Relaxed structures from a DFT study of Si at the coincidence interface of Rh(111) with Ti(0001)

They can include metastable forms and reference structures, such as a clean host or a free molecule. Learned potentials proposed many of the starting structures, and made any amorphous part.

A periodic cell (Rh95SiTi52), relaxed in r2SCAN with the first 29 atoms held:
148
Lattice="10.749 0 0 -5.3745 9.3089 0 -5.3745 3.103 22.1486" pbc="T T T"
Ti -4.969 7.659 18.939
Ti -3.785 2.795 19.011
Ti -0.864 3.446 18.991
Ti 2.001 4.011 18.991
Ti 4.849 4.749 19.002
Ti -2.893 5.594 19.023
Ti 0.08 6.21 18.991
Ti 2.954 6.893 19.023
Ti -1.983 8.308 19.002
Ti 0.976 9.065 19.011
Ti -7.024 9.92 19.002
Ti -4.219 10.489 19.023
Ti -1.349 11.116 19.011
Rh 0.406 4.556 21.026
Rh -6.277 6.887 21.047
Rh -3.647 6.912 21.047
Rh -4.983 9.177 21.047
Rh -2.258 4.454 21.055
Rh -4.87 4.568 21.092
Rh 3.139 4.638 21.051
Rh -1.033 6.882 21.051
Rh 1.65 6.914 21.055
Rh -7.695 9.118 21.092
Rh -2.342 9.29 21.092
Rh -6.264 11.456 21.051
Rh -3.549 11.609 21.055
Rh 0.303 9.237 21.178
Rh -8.971 11.435 21.178
Rh -0.864 11.614 21.178
Rh 1.776 0.653 1.222
Rh 4.454 0.665 1.193
Rh 7.123 0.7 1.194
Rh 9.816 0.718 1.22
Rh 0.418 3.008 1.191
Rh 3.091 2.983 1.188
Rh 5.757 2.994 1.192
Rh 8.448 3.017 1.198
Rh -0.945 5.325 1.194
Rh 1.742 5.348 1.193
Rh 4.396 5.321 1.221
Rh 7.086 5.326 1.222
Rh -2.251 7.638 1.224
Rh 0.425 7.675 1.192
Rh 3.099 7.699 1.22
Rh 5.776 7.662 1.257
Rh 1.75 2.227 3.393
Rh 4.436 2.229 3.372
Rh 7.113 2.239 3.389
Rh -0.947 2.253 3.377
Rh 3.077 4.549 3.393
Rh 5.761 4.55 3.392
Rh -2.288 4.56 3.398
Rh 0.404 4.558 3.397
Rh -3.623 6.869 3.392
Rh -0.929 6.88 3.397
Rh 1.748 6.89 3.397
Rh 4.428 6.887 3.405
Rh -4.962 9.222 3.401
Rh -2.272 9.206 3.399
Rh 0.409 9.215 3.392
Rh 3.093 9.231 3.397
Rh 0.42 1.462 5.579
Rh 3.086 1.458 5.601
Rh 5.767 1.459 5.58
Rh 8.469 1.462 5.571
Rh -0.938 3.772 5.582
Rh 1.75 3.796 5.582
Rh 4.432 3.781 5.577
Rh 7.119 3.768 5.588
Rh -2.29 6.098 5.579
Rh 0.39 6.109 5.591
Rh 3.079 6.119 5.581
Rh 5.779 6.104 5.562
Rh -0.943 8.435 5.584
Rh 4.427 8.444 5.563
Rh -3.622 8.451 5.587
Rh 1.731 8.452 5.587
Rh -4.97 7.65 7.703
Rh -6.253 9.999 7.735
Si -3.567 10.025 7.652
Rh -2.25 2.994 7.777
Rh 0.447 3.001 7.78
Rh 3.087 3.033 7.787
Rh 5.758 3.005 7.78
Rh -3.631 5.301 7.752
Rh -0.937 5.313 7.782
Rh 1.735 5.346 7.784
Rh 4.412 5.367 7.755
Rh -2.302 7.643 7.767
Rh 0.38 7.657 7.783
Rh 3.064 7.688 7.752
Rh -0.979 9.978 7.795
Rh 1.76 10.007 7.777
Rh -4.795 9.231 9.827
Rh 5.696 4.559 10.019
Rh -3.684 6.823 9.966
Rh 4.425 7.021 9.957
Rh 3.148 9.315 10.016
Rh -0.817 2.199 10.068
Rh 1.858 2.227 10.066
Rh 4.471 2.207 10.094
Rh 7.101 2.232 10.062
Rh -2.312 4.479 10.059
Rh 0.424 4.557 10.099
Rh 3.087 4.675 10.07
Rh -0.995 6.81 10.067
Rh 1.715 6.967 10.061
Rh -2.185 9.126 10.062
Rh 0.45 9.246 10.068
Ti -5.522 9.326 12.041
Ti -2.122 2.205 12.095
Ti 0.748 2.899 12.13
Ti 3.711 3.516 12.101
Ti -4.027 4.345 12.112
Ti -1.183 5.091 12.128
Ti 1.681 5.664 12.132
Ti 4.604 6.305 12.107
Ti -3.199 7.28 12.137
Ti -0.34 7.933 12.095
Ti 2.48 8.489 12.107
Ti -2.565 10.105 12.13
Ti 0.421 10.758 12.178
Ti -4.971 7.674 14.338
Ti -3.728 2.663 14.427
Ti -0.855 3.373 14.388
Ti 2.075 4.038 14.384
Ti 4.957 4.739 14.406
Ti -2.908 5.522 14.386
Ti 0.018 6.244 14.382
Ti 2.923 6.922 14.377
Ti -2.003 8.383 14.42
Ti 0.86 9.079 14.423
Ti -7.048 9.828 14.386
Ti -4.171 10.483 14.359
Ti -1.256 11.216 14.434
Ti 0.799 2.855 16.735
Ti 3.726 3.572 16.741
Ti -4.126 4.361 16.714
Ti -1.251 5.064 16.738
Ti 1.674 5.736 16.736
Ti -6.194 6.437 16.688
Ti -3.3 7.198 16.689
Ti -0.392 7.917 16.742
Ti 2.519 8.577 16.708
Ti -5.408 9.335 16.69
Ti -2.546 10.032 16.707
Ti -7.479 11.476 16.738
Ti 0.405 10.755 16.768

A periodic cell (Rh96SiTi52), relaxed in r2SCAN with the first 29 atoms held:
149
Lattice="10.749 0 0 -5.3745 9.3089 0 -5.3745 3.103 22.1486" pbc="T T T"
Ti -4.969 7.659 18.939
Ti -3.785 2.795 19.011
Ti -0.864 3.446 18.991
Ti 2.001 4.011 18.991
Ti 4.849 4.749 19.002
Ti -2.893 5.594 19.023
Ti 0.08 6.21 18.991
Ti 2.954 6.893 19.023
Ti -1.983 8.308 19.002
Ti 0.976 9.065 19.011
Ti -7.024 9.92 19.002
Ti -4.219 10.489 19.023
Ti -1.349 11.116 19.011
Rh 0.406 4.556 21.026
Rh -6.277 6.887 21.047
Rh -3.647 6.912 21.047
Rh -4.983 9.177 21.047
Rh -2.258 4.454 21.055
Rh -4.87 4.568 21.092
Rh 3.139 4.638 21.051
Rh -1.033 6.882 21.051
Rh 1.65 6.914 21.055
Rh -7.695 9.118 21.092
Rh -2.342 9.29 21.092
Rh -6.264 11.456 21.051
Rh -3.549 11.609 21.055
Rh 0.303 9.237 21.178
Rh -8.971 11.435 21.178
Rh -0.864 11.614 21.178
Rh 1.774 0.673 1.216
Rh 4.453 0.688 1.188
Rh 7.124 0.723 1.195
Rh 9.815 0.737 1.216
Rh 0.416 3.024 1.188
Rh 3.091 3.002 1.187
Rh 5.755 3.018 1.186
Rh 8.445 3.038 1.183
Rh -0.945 5.342 1.189
Rh 4.395 5.34 1.22
Rh 7.085 5.344 1.216
Rh 1.741 5.364 1.189
Rh -2.252 7.657 1.22
Rh 0.425 7.693 1.188
Rh 3.099 7.717 1.214
Rh 5.777 7.681 1.257
Rh -0.941 2.28 3.382
Rh 1.746 2.261 3.388
Rh 4.431 2.262 3.379
Rh 7.118 2.27 3.373
Rh -2.286 4.592 3.386
Rh 0.404 4.589 3.388
Rh 3.075 4.583 3.388
Rh 5.761 4.585 3.388
Rh -3.624 6.909 3.4
Rh -0.925 6.908 3.384
Rh 1.746 6.918 3.388
Rh 4.424 6.915 3.401
Rh -2.273 9.237 3.385
Rh 0.412 9.246 3.378
Rh -4.969 9.252 3.397
Rh 3.088 9.259 3.382
Rh 7.123 3.806 5.55
Rh -0.93 8.489 5.545
Rh 4.409 8.491 5.546
Rh 0.409 1.502 5.569
Rh 3.107 1.509 5.566
Rh 5.782 1.508 5.563
Rh 8.46 1.498 5.562
Rh -0.938 3.815 5.578
Rh 1.75 3.828 5.582
Rh 4.435 3.836 5.577
Rh -2.282 6.143 5.565
Rh 0.39 6.147 5.584
Rh 3.074 6.16 5.574
Rh 5.774 6.153 5.564
Rh -3.624 8.484 5.552
Rh 1.727 8.482 5.577
Rh -3.626 5.361 7.743
Rh -4.987 7.73 7.722
Rh -2.283 7.715 7.728
Rh 3.043 7.734 7.749
Rh -6.306 10.046 7.733
Rh -3.595 10.073 7.73
Rh -2.269 3.04 7.77
Rh 0.419 3.064 7.777
Rh 3.108 3.09 7.787
Rh 5.772 3.087 7.77
Rh -0.938 5.351 7.772
Rh 1.73 5.396 7.782
Rh 4.401 5.411 7.756
Rh 0.36 7.69 7.784
Rh 1.738 10.043 7.766
Rh -0.912 10.053 7.752
Si -3.682 6.895 9.592
Rh -4.86 9.248 9.91
Rh 1.862 2.292 10.039
Rh 7.092 2.27 10.012
Rh 5.776 4.764 10.003
Rh -1.169 6.847 10.039
Rh 4.382 7.088 9.978
Rh -2.246 9.304 9.961
Rh 3.088 9.354 10.037
Rh -0.853 2.235 10.066
Rh 4.502 2.31 10.132
Rh -2.315 4.479 10.056
Rh 0.397 4.606 10.11
Rh 3.089 4.719 10.062
Rh 1.657 6.989 10.079
Rh 0.381 9.273 10.055
Ti -3.538 8.28 11.902
Rh -3.454 6.034 12.022
Ti -2.149 2.186 12.122
Ti 0.772 2.81 12.096
Ti 3.653 3.534 12.135
Ti 6.412 3.813 12.136
Ti 4.599 6.227 12.065
Ti -0.465 7.787 12.062
Ti 2.388 8.373 12.126
Ti -5.814 9.414 12.149
Ti -1.125 4.933 12.152
Ti 1.669 5.608 12.158
Ti 0.499 10.526 12.224
Ti -2.257 10.281 12.269
Ti -4.992 7.631 14.315
Ti -0.795 3.225 14.404
Ti 2.071 3.929 14.393
Ti 4.974 4.764 14.412
Ti -2.874 5.412 14.43
Ti 0.069 6.148 14.423
Ti 2.976 6.838 14.375
Ti -2.027 8.27 14.377
Ti 0.773 8.931 14.449
Ti -7.151 9.759 14.443
Ti -4.157 10.378 14.361
Ti -3.7 2.55 14.496
Ti -1.134 11.255 14.492
Ti -3.322 7.184 16.64
Ti 0.814 2.818 16.741
Ti 3.74 3.569 16.747
Ti -4.145 4.329 16.726
Ti -1.243 5.014 16.738
Ti 1.689 5.704 16.741
Ti -6.181 6.432 16.706
Ti -0.43 7.871 16.746
Ti 2.492 8.526 16.714
Ti -5.412 9.303 16.692
Ti -2.535 9.993 16.692
Ti 0.432 10.702 16.786
Ti -7.461 11.466 16.761

A periodic cell (Rh96Ti52), relaxed in r2SCAN with the first 29 atoms held:
148
Lattice="10.749 0 0 -5.3745 9.3089 0 -5.3745 3.103 22.1486" pbc="T T T"
Ti -4.969 7.659 18.939
Ti -3.785 2.795 19.011
Ti -0.864 3.446 18.991
Ti 2.001 4.011 18.991
Ti 4.849 4.749 19.002
Ti -2.893 5.594 19.023
Ti 0.08 6.21 18.991
Ti 2.954 6.893 19.023
Ti -1.983 8.308 19.002
Ti 0.976 9.065 19.011
Ti -7.024 9.92 19.002
Ti -4.219 10.489 19.023
Ti -1.349 11.116 19.011
Rh 0.406 4.556 21.026
Rh -6.277 6.887 21.047
Rh -3.647 6.912 21.047
Rh -4.983 9.177 21.047
Rh -2.258 4.454 21.055
Rh -4.87 4.568 21.092
Rh 3.139 4.638 21.051
Rh -1.033 6.882 21.051
Rh 1.65 6.914 21.055
Rh -7.695 9.118 21.092
Rh -2.342 9.29 21.092
Rh -6.264 11.456 21.051
Rh -3.549 11.609 21.055
Rh 0.303 9.237 21.178
Rh -8.971 11.435 21.178
Rh -0.864 11.614 21.178
Rh 1.793 0.666 1.216
Rh 4.471 0.68 1.194
Rh 7.142 0.717 1.203
Rh 9.835 0.729 1.22
Rh 0.434 3.018 1.188
Rh 3.108 2.994 1.188
Rh 5.774 3.011 1.193
Rh 8.462 3.032 1.187
Rh -0.93 5.336 1.191
Rh 4.413 5.333 1.222
Rh 7.101 5.336 1.22
Rh 1.757 5.358 1.19
Rh -2.237 7.65 1.223
Rh 0.441 7.688 1.192
Rh 3.117 7.71 1.218
Rh 5.795 7.674 1.258
Rh 1.776 2.249 3.389
Rh 4.458 2.248 3.385
Rh -0.912 2.267 3.385
Rh 7.146 2.263 3.382
Rh -2.261 4.581 3.388
Rh 0.43 4.578 3.39
Rh 3.102 4.572 3.392
Rh 5.788 4.576 3.393
Rh -3.598 6.897 3.407
Rh -0.901 6.896 3.387
Rh 1.777 6.907 3.391
Rh 4.453 6.906 3.404
Rh -4.937 9.239 3.4
Rh -2.245 9.223 3.391
Rh 0.441 9.234 3.387
Rh 3.123 9.249 3.394
Rh 0.45 1.485 5.569
Rh 3.146 1.492 5.569
Rh 5.818 1.489 5.571
Rh 8.501 1.481 5.571
Rh -0.909 3.799 5.575
Rh 1.783 3.816 5.58
Rh 4.471 3.822 5.578
Rh 7.154 3.799 5.569
Rh -2.254 6.125 5.581
Rh 0.427 6.135 5.578
Rh 3.113 6.149 5.58
Rh 5.813 6.14 5.583
Rh -3.581 8.461 5.573
Rh -0.896 8.468 5.56
Rh 1.773 8.472 5.575
Rh 4.464 8.472 5.563
Rh -6.236 10.029 7.75
Rh -3.539 10.04 7.722
Rh -2.23 3.024 7.761
Rh 0.463 3.042 7.774
Rh 3.139 3.068 7.779
Rh 5.81 3.062 7.779
Rh -0.903 5.332 7.752
Rh -3.602 5.38 7.807
Rh 1.774 5.373 7.781
Rh 4.45 5.405 7.751
Rh -4.899 7.697 7.777
Rh -2.249 7.657 7.773
Rh 0.437 7.681 7.764
Rh 3.112 7.717 7.755
Rh -0.876 10.031 7.759
Rh 1.798 10.034 7.772
Rh -2.132 9.187 9.947
Rh -4.793 9.28 9.908
Rh -2.304 4.529 10.003
Rh 5.75 4.664 9.997
Rh -0.937 6.839 9.961
Rh 4.482 7.055 9.978
Rh 3.17 9.336 10.028
Rh -0.826 2.243 10.084
Rh 1.886 2.287 10.056
Rh 4.517 2.264 10.095
Rh 7.132 2.266 10.06
Rh 0.44 4.575 10.091
Rh 3.122 4.704 10.065
Ti -3.58 6.896 10.111
Rh 1.76 6.987 10.084
Rh 0.482 9.261 10.074
Ti -2.728 9.967 12.033
Ti -2.184 2.132 12.092
Ti 0.663 2.826 12.133
Ti 3.594 3.438 12.086
Ti -4.146 4.242 12.111
Ti -1.292 5.088 12.064
Ti 1.582 5.625 12.128
Ti 4.505 6.201 12.106
Ti -0.512 7.877 12.066
Ti 2.402 8.451 12.103
Ti -5.56 9.164 12.062
Ti 0.322 10.668 12.168
Rh -3.379 7.245 12.719
Ti -3.805 2.597 14.421
Ti -0.936 3.354 14.372
Ti 2.004 4.002 14.382
Ti 4.862 4.658 14.403
Ti -2.993 5.458 14.431
Ti -0.062 6.199 14.379
Ti 2.853 6.874 14.377
Ti 0.809 9.005 14.411
Ti -7.101 9.798 14.384
Ti -4.222 10.42 14.357
Ti -1.358 11.156 14.39
Ti -5.088 7.611 14.459
Ti -2.031 8.395 14.499
Ti 0.76 2.837 16.728
Ti 3.699 3.541 16.739
Ti -4.164 4.34 16.715
Ti -1.278 5.048 16.735
Ti 1.639 5.72 16.732
Ti -6.249 6.385 16.699
Ti -3.32 7.174 16.694
Ti 2.507 8.557 16.701
Ti -5.445 9.343 16.701
Ti -2.587 10.04 16.715
Ti -7.516 11.466 16.732
Ti -0.385 7.89 16.75
Ti 0.358 10.725 16.75

A slab (Rh95SiTi52, net moment 17.3 μB), relaxed in r2SCAN with the first 29 atoms held:
148
Lattice="10.749 0 0 -5.3745 9.3089 0 0 0 32.92" pbc="T T F"
Ti 9.1 0.612 13.345
Ti -0.865 3.447 13.334
Ti 2.001 4.011 13.334
Ti 4.849 4.749 13.345
Ti 0.08 6.211 13.334
Ti 5.78 7.66 13.281
Ti -1.983 8.309 13.345
Ti 1.156 1.181 13.366
Ti 4.026 1.808 13.354
Ti 6.964 2.796 13.354
Ti -2.893 5.595 13.366
Ti 2.954 6.894 13.366
Ti 0.976 9.066 13.354
Rh -0.889 2.148 15.394
Rh 1.826 2.3 15.398
Rh -2.259 4.455 15.398
Rh 0.405 4.557 15.369
Rh 3.139 4.639 15.394
Rh 5.879 4.569 15.435
Rh -3.647 6.913 15.39
Rh -1.033 6.882 15.394
Rh 1.649 6.914 15.398
Rh 4.472 6.888 15.39
Rh 3.054 9.119 15.435
Rh -4.983 9.178 15.39
Rh -2.342 9.291 15.435
Rh 7.153 2.127 15.521
Rh 4.511 2.305 15.521
Rh 0.302 9.237 15.521
Ti 10.734 0.022 6.503
Ti 2.893 0.733 6.499
Ti 5.783 1.452 6.528
Ti 8.663 2.179 6.524
Ti 0.815 2.886 6.525
Ti 3.713 3.583 6.524
Ti 6.606 4.315 6.498
Ti -1.24 5.038 6.525
Ti 1.651 5.741 6.524
Ti 4.545 6.455 6.503
Ti -3.306 7.188 6.503
Ti -0.402 7.902 6.525
Ti 2.477 8.617 6.498
Ti 9.088 0.503 8.676
Ti 1.245 1.2 8.671
Ti 4.122 1.905 8.696
Ti 7.004 2.664 8.696
Ti -0.839 3.36 8.694
Ti 2.066 4.074 8.694
Ti 4.951 4.79 8.676
Ti -2.917 5.507 8.671
Ti -0.005 6.231 8.694
Ti 2.893 6.958 8.671
Ti 5.781 7.658 8.666
Ti -2.068 8.372 8.677
Ti 0.845 9.097 8.696
Ti 10.717 0.034 11.051
Ti 2.835 0.718 11.065
Ti 5.781 1.453 11.115
Ti 8.639 2.177 11.088
Ti 0.799 2.864 11.091
Ti 3.726 3.567 11.088
Ti 6.617 4.372 11.064
Ti -1.256 5.063 11.091
Ti 1.676 5.742 11.091
Ti 4.542 6.437 11.051
Ti -3.291 7.198 11.051
Ti -0.397 7.926 11.089
Ti 2.515 8.579 11.065
Rh 8.498 1.429 17.714
Rh 0.429 1.467 17.682
Rh 3.104 1.492 17.71
Rh -0.919 3.766 17.689
Rh 1.753 3.805 17.688
Rh 4.444 3.82 17.714
Rh 7.152 3.753 17.711
Rh -2.281 6.082 17.682
Rh 0.384 6.099 17.688
Rh 3.071 6.122 17.681
Rh 5.793 6.108 17.684
Rh -3.63 8.447 17.684
Rh -0.974 8.422 17.713
Rh 1.712 8.425 17.71
Rh 4.431 8.425 17.683
Rh 5.781 1.454 17.761
Rh 1.754 0.681 19.88
Rh 4.431 0.68 19.902
Rh 7.126 0.671 19.902
Rh 9.829 0.669 19.878
Rh 0.416 3.004 19.877
Rh 3.097 3.024 19.886
Rh 5.785 3.009 19.902
Rh 8.482 2.993 19.886
Rh -0.943 5.325 19.877
Rh 1.746 5.341 19.877
Rh 7.125 5.329 19.879
Rh 4.436 5.351 19.878
Rh -2.297 7.65 19.878
Rh 0.389 7.654 19.886
Rh 3.09 7.661 19.88
Rh 5.781 7.66 19.883
Rh -0.935 2.228 22.083
Rh 1.751 2.228 22.083
Rh 4.436 2.232 22.094
Rh 7.128 2.23 22.095
Rh 5.782 4.547 22.062
Rh -2.282 4.556 22.083
Rh 0.407 4.557 22.078
Rh 3.095 4.56 22.083
Rh -3.626 6.884 22.086
Rh -0.939 6.883 22.083
Rh 1.751 6.885 22.083
Rh 4.438 6.885 22.087
Rh -4.968 9.211 22.087
Rh -2.271 9.216 22.062
Rh 0.406 9.209 22.094
Rh 3.086 9.217 22.062
Rh 3.09 1.445 24.265
Rh 8.471 1.445 24.264
Rh 0.407 1.457 24.263
Rh 5.78 1.454 24.283
Rh -0.942 3.779 24.265
Rh 1.754 3.779 24.266
Rh 4.442 3.789 24.264
Rh 7.118 3.788 24.265
Rh -2.28 6.106 24.264
Rh 0.405 6.113 24.266
Rh 3.09 6.108 24.264
Rh 5.78 6.119 24.275
Rh -3.633 8.43 24.273
Rh -0.948 8.437 24.264
Rh 1.758 8.438 24.266
Rh 4.446 8.432 24.275
Si 5.782 7.661 26.271
Rh 1.737 0.662 26.433
Rh 4.428 0.67 26.422
Rh 7.14 0.672 26.421
Rh 9.832 0.667 26.431
Rh 0.409 3 26.419
Rh 3.094 3.006 26.424
Rh 5.782 3.02 26.422
Rh 8.471 3.006 26.423
Rh -0.94 5.333 26.419
Rh 1.757 5.338 26.419
Rh 4.442 5.354 26.432
Rh 7.12 5.354 26.431
Rh -2.298 7.652 26.431
Rh 0.409 7.658 26.423
Rh 3.12 7.654 26.433

A slab (Rh95SiTi52, net moment 15.5 μB), relaxed in r2SCAN with the first 29 atoms held:
148
Lattice="10.749 0 0 -5.3745 9.3089 0 0 0 32.92" pbc="T T F"
Ti 9.1 0.612 13.345
Ti -0.865 3.447 13.334
Ti 2.001 4.011 13.334
Ti 4.849 4.749 13.345
Ti 0.08 6.211 13.334
Ti 5.78 7.66 13.281
Ti -1.983 8.309 13.345
Ti 1.156 1.181 13.366
Ti 4.026 1.808 13.354
Ti 6.964 2.796 13.354
Ti -2.893 5.595 13.366
Ti 2.954 6.894 13.366
Ti 0.976 9.066 13.354
Rh -0.889 2.148 15.394
Rh 1.826 2.3 15.398
Rh -2.259 4.455 15.398
Rh 0.405 4.557 15.369
Rh 3.139 4.639 15.394
Rh 5.879 4.569 15.435
Rh -3.647 6.913 15.39
Rh -1.033 6.882 15.394
Rh 1.649 6.914 15.398
Rh 4.472 6.888 15.39
Rh 3.054 9.119 15.435
Rh -4.983 9.178 15.39
Rh -2.342 9.291 15.435
Rh 7.153 2.127 15.521
Rh 4.511 2.305 15.521
Rh 0.302 9.237 15.521
Ti 10.729 0.023 6.502
Ti 2.886 0.734 6.497
Ti 5.777 1.454 6.528
Ti 8.657 2.181 6.523
Ti 0.809 2.887 6.524
Ti 3.707 3.585 6.523
Ti 6.6 4.317 6.497
Ti -1.247 5.039 6.524
Ti 1.645 5.743 6.524
Ti 4.54 6.457 6.503
Ti -3.312 7.19 6.503
Ti -0.408 7.904 6.524
Ti 2.47 8.618 6.498
Ti 9.083 0.505 8.675
Ti 1.241 1.201 8.671
Ti 4.116 1.907 8.695
Ti 7.001 2.665 8.696
Ti -0.844 3.361 8.693
Ti 2.061 4.076 8.694
Ti 4.946 4.79 8.676
Ti -2.922 5.508 8.671
Ti -0.009 6.232 8.694
Ti 2.888 6.959 8.671
Ti 5.777 7.66 8.666
Ti -2.073 8.374 8.676
Ti 0.84 9.098 8.695
Ti 10.715 0.034 11.05
Ti 2.832 0.718 11.064
Ti 5.778 1.453 11.115
Ti 8.638 2.177 11.088
Ti 0.797 2.865 11.09
Ti 3.724 3.567 11.089
Ti 6.616 4.372 11.064
Ti -1.258 5.062 11.09
Ti 1.674 5.743 11.091
Ti 4.541 6.436 11.051
Ti -3.293 7.198 11.05
Ti -0.398 7.925 11.088
Ti 2.513 8.579 11.064
Rh 8.5 1.429 17.711
Rh 0.429 1.468 17.679
Rh 3.099 1.487 17.716
Rh -0.918 3.766 17.687
Rh 1.751 3.806 17.688
Rh 4.443 3.825 17.718
Rh 7.154 3.754 17.71
Rh -2.28 6.082 17.681
Rh 0.385 6.098 17.687
Rh 3.071 6.122 17.679
Rh 5.795 6.108 17.68
Rh -3.629 8.447 17.679
Rh -0.973 8.419 17.713
Rh 1.714 8.423 17.709
Rh 4.431 8.425 17.688
Rh 5.787 1.449 17.752
Rh 1.756 0.681 19.877
Rh 4.431 0.68 19.896
Rh 7.126 0.671 19.895
Rh 9.826 0.664 19.883
Rh 0.416 3.001 19.876
Rh 3.101 3.021 19.885
Rh 5.785 3.009 19.896
Rh 8.48 2.989 19.885
Rh -0.943 5.325 19.876
Rh 1.749 5.343 19.877
Rh 4.44 5.348 19.876
Rh 7.123 5.327 19.879
Rh -2.297 7.653 19.877
Rh 0.391 7.658 19.885
Rh 3.094 7.665 19.884
Rh 5.778 7.662 19.879
Rh -0.932 2.227 22.075
Rh 1.752 2.227 22.078
Rh 4.438 2.232 22.087
Rh 7.129 2.228 22.085
Rh -2.281 4.555 22.081
Rh 0.41 4.555 22.076
Rh 3.094 4.56 22.078
Rh 5.781 4.562 22.082
Rh -3.626 6.884 22.077
Rh -0.938 6.883 22.08
Rh 1.752 6.884 22.075
Rh 4.439 6.9 22.106
Rh -4.979 9.201 22.107
Rh -2.285 9.209 22.082
Rh 0.408 9.209 22.084
Rh 3.114 9.2 22.11
Rh 0.398 1.435 24.255
Rh 8.48 1.436 24.253
Rh 3.092 1.453 24.256
Rh 5.783 1.453 24.255
Rh -0.938 3.777 24.26
Rh 1.75 3.782 24.255
Rh 4.437 3.785 24.255
Rh 7.124 3.783 24.257
Rh -2.287 6.11 24.262
Rh 0.407 6.11 24.26
Rh 3.102 6.127 24.254
Rh 5.768 6.13 24.259
Rh -3.646 8.435 24.258
Rh -0.94 8.434 24.256
Rh 1.769 8.434 24.254
Si 4.437 8.438 24.317
Rh 1.758 0.68 26.413
Rh 4.441 0.674 26.404
Rh 7.126 0.679 26.411
Rh 9.816 0.65 26.366
Rh 0.412 3.003 26.405
Rh 3.094 3.007 26.404
Rh 5.785 3.006 26.404
Rh 8.469 3.003 26.406
Rh -0.934 5.331 26.405
Rh 1.755 5.334 26.405
Rh 4.438 5.33 26.412
Rh 7.122 5.33 26.408
Rh -2.278 7.66 26.408
Rh 0.412 7.662 26.406
Rh 3.123 7.676 26.366
Rh 5.759 7.674 26.37

A slab (Rh96SiTi52, net moment 14.4 μB), relaxed in r2SCAN with the first 29 atoms held:
149
Lattice="10.749 0 0 -5.3745 9.3089 0 0 0 32.92" pbc="T T F"
Ti 9.1 0.612 13.345
Ti -0.865 3.447 13.334
Ti 2.001 4.011 13.334
Ti 4.849 4.749 13.345
Ti 0.08 6.211 13.334
Ti 5.78 7.66 13.281
Ti -1.983 8.309 13.345
Ti 1.156 1.181 13.366
Ti 4.026 1.808 13.354
Ti 6.964 2.796 13.354
Ti -2.893 5.595 13.366
Ti 2.954 6.894 13.366
Ti 0.976 9.066 13.354
Rh -0.889 2.148 15.394
Rh 1.826 2.3 15.398
Rh -2.259 4.455 15.398
Rh 0.405 4.557 15.369
Rh 3.139 4.639 15.394
Rh 5.879 4.569 15.435
Rh -3.647 6.913 15.39
Rh -1.033 6.882 15.394
Rh 1.649 6.914 15.398
Rh 4.472 6.888 15.39
Rh 3.054 9.119 15.435
Rh -4.983 9.178 15.39
Rh -2.342 9.291 15.435
Rh 7.153 2.127 15.521
Rh 4.511 2.305 15.521
Rh 0.302 9.237 15.521
Si 5.956 6.982 4.955
Ti 5.422 9.191 6.313
Ti 6.509 4.628 6.381
Ti 2.94 0.736 6.474
Ti 5.743 1.531 6.534
Ti 0.819 2.822 6.547
Ti 3.719 3.565 6.505
Ti -1.273 4.966 6.537
Ti 1.541 5.712 6.534
Ti 2.462 8.649 6.47
Ti 8.687 2.212 6.568
Ti -0.308 7.947 6.575
Ti 4.314 6.412 6.688
Ti -3.079 7.233 6.697
Ti 9.167 0.439 8.616
Ti 1.241 1.103 8.626
Ti 6.993 2.729 8.637
Ti 4.066 1.931 8.718
Ti -0.775 3.361 8.739
Ti 2.1 4.095 8.676
Ti 4.951 4.715 8.727
Ti -2.913 5.418 8.729
Ti -0.101 6.227 8.703
Ti 2.718 7.003 8.736
Ti 5.774 7.65 8.719
Ti 0.908 9.196 8.708
Ti -1.964 8.475 8.766
Ti 10.715 0.043 11.02
Ti 4.532 6.434 11.015
Ti -3.28 7.188 11.018
Ti 2.825 0.726 11.073
Ti 5.767 1.478 11.11
Ti 8.62 2.165 11.07
Ti 0.822 2.845 11.087
Ti 3.706 3.574 11.104
Ti 6.619 4.354 11.058
Ti -1.252 5.065 11.105
Ti 1.65 5.722 11.095
Ti -0.355 7.928 11.093
Ti 2.529 8.604 11.071
Rh 8.499 1.429 17.714
Rh 0.43 1.467 17.683
Rh 3.104 1.492 17.711
Rh 5.782 1.454 17.749
Rh -0.917 3.766 17.689
Rh 1.753 3.805 17.689
Rh 4.445 3.82 17.715
Rh 7.153 3.753 17.711
Rh -2.28 6.082 17.683
Rh 0.384 6.098 17.689
Rh 3.072 6.122 17.683
Rh 5.795 6.108 17.683
Rh -3.629 8.447 17.683
Rh -0.973 8.421 17.714
Rh 1.714 8.425 17.711
Rh 4.431 8.426 17.683
Rh 1.757 0.681 19.881
Rh 4.432 0.68 19.898
Rh 7.127 0.671 19.898
Rh 9.826 0.669 19.88
Rh 0.417 3.004 19.878
Rh 3.101 3.022 19.887
Rh 5.787 3.01 19.898
Rh 8.481 2.991 19.887
Rh -0.942 5.325 19.879
Rh 1.747 5.341 19.878
Rh 4.439 5.349 19.88
Rh 7.125 5.326 19.881
Rh -2.294 7.653 19.88
Rh 0.39 7.657 19.887
Rh 3.089 7.663 19.881
Rh 5.782 7.66 19.877
Rh -0.931 2.23 22.082
Rh 1.752 2.23 22.083
Rh 4.438 2.232 22.088
Rh 7.129 2.23 22.088
Rh -2.278 4.556 22.082
Rh 0.408 4.557 22.078
Rh 3.093 4.56 22.082
Rh 5.783 4.562 22.086
Rh -3.624 6.884 22.084
Rh -0.937 6.881 22.082
Rh 1.751 6.884 22.082
Rh 4.44 6.885 22.084
Rh -4.965 9.21 22.085
Rh -2.283 9.208 22.086
Rh 0.407 9.209 22.088
Rh 3.1 9.209 22.085
Rh 0.408 1.453 24.265
Rh 3.093 1.454 24.265
Rh 5.781 1.454 24.263
Rh 8.47 1.453 24.263
Rh -0.937 3.78 24.263
Rh 1.75 3.782 24.263
Rh 4.437 3.783 24.264
Rh 7.124 3.782 24.265
Rh -2.283 6.108 24.265
Rh 0.405 6.109 24.263
Rh 3.094 6.11 24.265
Rh 5.78 6.11 24.268
Rh -3.625 8.435 24.268
Rh -0.939 8.435 24.264
Rh 1.751 8.435 24.264
Rh 4.438 8.436 24.268
Rh 1.756 0.678 26.421
Rh 4.442 0.677 26.418
Rh 7.129 0.679 26.418
Rh 9.818 0.68 26.42
Rh 0.412 3.006 26.417
Rh 3.098 3.006 26.418
Rh 5.784 3.005 26.418
Rh 8.473 3.005 26.418
Rh -0.933 5.331 26.417
Rh 1.753 5.333 26.417
Rh 4.439 5.333 26.42
Rh 7.128 5.331 26.42
Rh -2.276 7.657 26.42
Rh 0.41 7.659 26.418
Rh 3.097 7.662 26.421
Rh 5.785 7.66 26.422
